Simulation summary

crystal	system	method	result
Bi2Sb4Te9	sheet	PBEsol	ionisation energy 5.08 eV
L10 NiCu	Mo substituting for Cu, 1 out of 16	PBE	lattice constant a 2.540 Å; c-axis lattice parameter 3.541 Å; mean dopant–neighbour distance over the 12 closest atoms 2.535 Å; ΔV_atom/V_atom 0.982 %